crystal, symmetry, system, theory, result, lab value
tetragonal Rh3Fe13(101), P4/mmm, -, r2SCAN, E_surf 2.43 J m-2, -
orthorhombic NiMg2H4, Imm2, -, HSE06, calculated minimum direct energy gap 2.81 eV, "NiMg2H4 (low-temperature monoclinic, C2/c): band gap 1.68 eV (powder, resistivity and reflection)"
tetragonal Bi2InSr, P4/mmm, -, r²SCAN+rVV10, magnetization M 0.00 μB/atom, -
cubic perovskite MoBaO3, -, "j: 0.1, double counting: following, bands: pbesol, kelvin: 600", PBEsol+DMFT at 600 K with J = 0.1 eV, "proportion of states on the magnetic ions at the poorer edge of the DMFT band gap, defined as 0 if the gap is absent or set by a broad band 0.00 %", -
orthorhombic Sr3P4, Fdd2, -, r²SCAN+rVV10, crystallographic density Dx 3.56 g cm⁻³; energy relative to competing phases -21 meV per atom; cohesive energy Ec 4.02 eV per atom, -
tetragonal Na3PS4, -, -, the RPA on formation and cohesion (on r²SCAN's orbitals), RPA cohesive energy 3.25 eV per atom; random-phase-approximation (RPA) formation energy -1.09 eV per atom, -
Hf3Zn5, Cmcm, (110) surface, r2SCAN, WF 4.36 eV, -
rhombohedral IrKS2, R-3m, -, r2SCAN, relative energy of the chalcopyrite phase 180 meV per atom, -